Compound; Symmetry; System; Theory; Remark; Isotropic ⁵⁵Mn HFC a_iso [MHz]; A_aniso(⁵⁵Mn) (A∥ = A_iso + 2A_aniso) [MHz]
BN; F-43m; Mn on B's site, charge -1, spin 5/2, about Td symmetry, nucleus: Mn with 4 N at 1.86 Å, part of the defect and with the most spin; HSE06 hybrid DFT; "transition-metal guests' couplings missed their lab check; the orbital term is left out, and may be large"; -81.9; 0.00